Crystal  Space group  System  Functional  Remark  Result
SnGe  P3̄m1, trigonal  Sb_Ge, substituted fraction x = 1/18  r2SCAN+SOC  doubtful: it includes the strain energy of another functional's geometry  substitutional energy 0.17 eV
PtHfSe₄  P3̄m1, trigonal  La_Pt, substituted fraction x = 1/4  r2SCAN+D3(BJ)  doubtful  N(E) within ~0.4 eV of E_F 0.189 states/eV per atom